DFT results

compound & system & functional & remark & result \\
\hline
amorphous In-Ga oxide (In:Ga = 2:1) & O atom (bonded to 3 In; 1.86 Å from the defect) at interstitial H (charge +1; as a hydroxyl; nearest metals Ga at 2.5 Å, In at 2.7 Å, In at 2.8 Å, Ga at 3.1 Å and In at 3.1 Å) & LAK on r2SCAN geometries & such values missed their lab check; a learned potential made the glass; includes a lasting rearrangement of the glass & C_Q(¹⁷O) 2.57 MHz \\
hydroxylated (001) surface of monoclinic HfO$_2$ with 7.6 bridging OH groups per nm² & band of the Mo-O stretch of O bonded to Hf and Mo (one mode per cell) at the reacting site after the step O-H* + O-MoO2Cl* → (O)2MoO2* + HCl (earlier: MoO2Cl2 binds at O-H and loses Cl as HCl), cell covering 1.1 square nanometres & DFT (PBEsol) & the product may have lower forms & mean internuclear distance r of the bonds taking part in the stretch 1.792 Å \\
hydroxylated α-Al$_2$O$_3$(0001) surface bearing 15.3 bridging OH per nm² & reaction O-AlMe(OiPr)* + O → O-AlMe(OCMe2)* + OH (hydrogen abstraction by a radical; following O-H* + AlMe2(OiPr) → O-AlMe(OiPr)* + CH4; the grafted Al is bonded to one O and one OH of the surface), calculated in a cell of 1.37 square nanometers & RPBE//r2SCAN+rVV10 & not checked against measurements; other bonds change too & reaction energy from separated reactants to separated products -0.66 eV \\
4H-carborundum & C–Ti defect pair (C$_{i}$–Ti$_{Si}$), 4H polytype, charge -1, spin 1/2, on the quasi-cubic site of Si, about Cs symmetry, nucleus: Ti with 5 C at 1.91 to 2.09 Å, part of the defect, 1.91 Å from the atom with the most spin & r2SCAN on HSE06 geometries & - & ∫(ρ↑ − ρ↓) dV over the atom's Voronoi cell 0.130 electrons \\